| compound | symmetry | system | method | remark | formation energy [eV per atom] | measured |
|---|---|---|---|---|---|---|
| monoclinic CrAs$_3$Se$_6$S$_2$ | C2/m | - | mBEEF | doubtful: it includes the strain energy of another functional's geometry | -0.12 | - |
| orthorhombic CuNCO | Cmcm | - | r2SCAN+rVV10 | - | 0.32 | - |
| tetragonal Fe-Cu-In-Ga compound Fe$_2$Cu$_4$InGa | P4/mmm | - | r²SCAN | doubtful: it includes the strain energy of another functional's geometry | 0.11 | - |
| monoclinic PbGe$_2$S$_3$ | P2$_1$/m | - | PBEsol | - | -0.28 | - |
| triclinic Bi$_9$Se$_4$S$_2$ | P$\bar{1}$ | - | PBEsol | - | -0.19 | - |
| orthorhombic Ag$_2$CdSnS$_4$ (silver cadmium tin sulfide) | Ama2 | - | SevenNet-l3i5 (machine-learned potential) | - | -0.36 | Ag2CdSnS4 (phase not stated): formation enthalpy = -383.3 kJ/mol (298 K) |
| orthorhombic Ba-Zn-Al compound Ba$_2$ZnAl | Imm2 | - | r2SCAN+SOC | doubtful: it includes the strain energy of another functional's geometry | -0.17 | - |
| V2Cu | Fmmm | - | HSE06 | doubtful: it includes the strain energy of another functional's geometry | 0.02 | - |
| monoclinic NbMo$_3$SSe$_7$ | Pm | - | rev-vdW-DF2 | - | -0.77 | - |
| cubic Li-Zr-Rh-Pb compound LiZrRhPb | F$\bar{4}$3m | - | rVV10 | - | -0.47 | - |
| cubic Co-Al compound Co$_7$Al | Fm$\bar{3}$m | - | SevenNet-0 (machine-learned potential) | - | -0.13 | - |
| tetragonal Y$_2$Mn$_3$CoSi$_4$ (yttrium manganese cobalt silicide) | P$\bar{4}$m2 | - | SevenNet-l3i5 (machine-learned potential) | - | -0.70 | - |
| VNiSi | P-62m | - | SevenNet-l3i5 (machine-learned potential) | not the ground state | -0.57 | - |
| Co2B | I4/mcm | spins ferromagnetic | LDA | doubtful: it includes the strain energy of another functional's geometry | -0.38 | - |
| trigonal GeGaBiSe | P3m1 | - | LDA | - | -0.15 | - |
| 1T-SnSe$_2$ | - | - | optB88-vdW | - | -0.34 | formation enthalpy = -0.4308 eV/atom (298 K) |